Calculated properties

r2SCAN+U run on monoclinic Fe2O2(TeO3) (P21/c, No. 14), (001) surface, outermost layer O, subsurface O and Fe, from the bulk band edges finished: ionisation energy = 7.18 eV
DFT (r2SCAN) run on CaAlF5 (P21/c), (011) surface, ending in half a plane of F over F finished: energy of occupied surface states above the valence band maximum = 0.75 eV, depth of empty surface states below the conduction band minimum = 0.35 eV, mean in-plane tensile surface stress = 1.0 N/m
r2SCAN+rVV10 run on hexagonal Cs3In2Br9 (cesium indium bromide) (P63/mmc, No. 194), (0001) surface, outermost layer Cs, subsurface 3 Br finished: mean in-plane tensile surface stress = 0.0 N/m
r2SCAN+rVV10 run on rhombohedral HgGa4As4Se (R3m, No. 160), neutral Vac_As, site 3a at 0 0 0.05, As-rich (remark: ends as Hg on As's site beside a vacancy of Hg) finished: defect formation energy = 2.44 eV
DFT (r2SCAN) run on orthorhombic NaCdVO4 (sodium cadmium vanadium oxide) (Cmcm, No. 63), (100) surface, outermost layer O, subsurface NaCdVO2 finished: surface energy γ = 0.64 J/m2
hybrid DFT (HSE06) run on 4H-carborundum (P63mc, No. 186), N_i–O_C pair (remark: O_C–N_i(0) can rearrange into a lower defect; O_C–N_i can rearrange into a lower defect; shallow levels aren't counted) finished: lower limit of the stable charge-state range = 0 e
DFT (r2SCAN) run on orthorhombic Y3GaO (yttrium gallium oxide) (Cmcm, No. 63), (001) surface, outermost layer Y, subsurface O and, on the other side, outermost layer YGa, subsurface Y finished: average surface energy = 1.29 J/m2, mean tensile surface stress τ (in-plane average) = 1.6 N/m
r2SCAN+rVV10 run on Mg0.244Zn0.756Se (F-43m, No. 216), disordered solid solution finished: average nearest-neighbor distance d(Mg–Se) = 2.54 Å, average nearest-neighbor distance d(Zn–Se) = 2.45 Å
DFT (r2SCAN) run on orthorhombic TiV2C2 (titanium vanadium carbide) (Immm, No. 71), (001) surface, outermost layer C, subsurface V finished: WF = 4.36 eV
DFT (r2SCAN) run on cubic NiCu3 intermetallic (Pm-3m, No. 221), (100) surface, outermost layer NiCu, subsurface 2 Cu finished: WF = 4.85 eV
r2SCAN with HSE06 band edges run on cobalt triphosphide skutterudite, Ge_P finished: ε(0/−) − Ev = 0.01 eV, Ec − ε(0/−) = 0.18 eV
r2SCAN+rVV10 with HSE06 band edges run on rhombohedral ScSb3Te6 (R-3m, No. 166), Vac_Sc, in the growth that favours it most finished: E_f(q = +3, EF = E_VBM) = 0.93 eV, E_f(q = +2, EF = E_VBM) = 0.78 eV, E_f(q = +1, EF = E_VBM) = 0.71 eV, E_f(q = 0, EF = E_VBM) = 1.36 eV, E_f(q = -3, EF = E_VBM) = 1.61 eV